{"formula": "MeSO3H adsorbed on Mo(110), with half a layer of O in threefold hollows (2×1)", "case": "not dissociated, surface concentration 0.89E14 cm-2", "xc": "vdW-DF2", "remark": "at best metastable, as a reacted form is lower in r2SCAN+rVV10", "min. d(O–Mo), adsorbate O to surface Mo [Å]": 2.38}